First-principles data

Q: What does PW91 give for wurtzite AlN [P63mc] (+1% biaxial strain in the (10-10) plane)?
A: The directional harmonic mean hole mass ⟨1/mh*⟩⁻¹ is 0.710 m₀, the energy relative to the unstrained structure is 2.454 meV per atom and the average in-plane stress (tensile positive) is 3.899 GPa.

Q: What does GGA-PBEsol give for ZrSnO4 [C2, no. 5] (under biaxial strain of +0.5% in the (001) plane) (remark: doubtful)?
A: The directional harmonic mean hole mass ⟨1/mh*⟩⁻¹ is 3.323 m₀.

Task: estimate the GGA-PBE result for ordered Sn0.5Si0.5O2 [P2_1, no. 4] (remark: doubtful).
Answer: directional harmonic mean hole mass ⟨1/mh*⟩⁻¹ 5.320 m₀

Task: estimate the GGA-PBE result for InAl5P6 [Cm, no. 8].
Answer: directional harmonic mean hole mass ⟨1/mh*⟩⁻¹ 0.409 m₀

Q: What does r²SCAN give for HfSn3O8 [Pmmm, no. 47] (pressurized to 3 GPa)?
A: The directional harmonic mean hole mass ⟨1/mh*⟩⁻¹ is 0.953 m₀.

Q: What does GGA-PBEsol give for TlGaZr2O6 [Amm2, no. 38]?
A: The directional harmonic mean hole mass ⟨1/mh*⟩⁻¹ is 0.980 m₀.

Task: estimate the GGA-PBEsol result for ZrSiC2 [P3m1, no. 156] (remark: doubtful).
Answer: directional harmonic mean hole mass ⟨1/mh*⟩⁻¹ 0.347 m₀

Q: What does GGA-PBE give for Sr2TiSnO6 [I4/m, no. 87] (uniaxially strained by +3% along [001], zero transverse strain) (remark: doubtful)?
A: The directional harmonic mean hole mass ⟨1/mh*⟩⁻¹ is 1.608 m₀.

Q: What does r²SCAN give for Sr2HfSnO6 [Fm-3m]?
A: The directional harmonic mean hole mass ⟨1/mh*⟩⁻¹ is 1.215 m₀.

Q: What does GGA-PBEsol give for Ta2O5 [Pmmn, no. 59] (under biaxial strain of +1.5% in the (100) plane) (remark: doubtful)?
A: The directional harmonic mean hole mass ⟨1/mh*⟩⁻¹ is 2.340 m₀.

Q: What does GGA-PBE give for HfTiO4 [Pmmn] (at 20 GPa) (remark: doubtful)?
A: The directional harmonic mean hole mass ⟨1/mh*⟩⁻¹ is 1.097 m₀.

Task: estimate the rev-vdW-DF2 result for Mo2W2Se5Te3 [P3m1].
Answer: directional harmonic mean hole mass ⟨1/mh*⟩⁻¹ 1.354 m₀